DFT results

Q: What does r2SCAN+rVV10 give for the potassium chromium tantalum selenide K3Cr3TaSe8 (space group #166)?
A: The number of electrons in occupied 3p states per K atom is 6.0, the DOS-weighted average of E − EF over occupied K 3p states is -15.08 eV, the number of electrons in occupied 3d states per Cr atom is 4.7, the DOS-weighted average of E − EF over occupied Cr 3d states is -2.89 eV, the number of electrons in occupied 5d states per Ta atom is 3.6 and the number of electrons in occupied 4p states per Se atom is 4.8.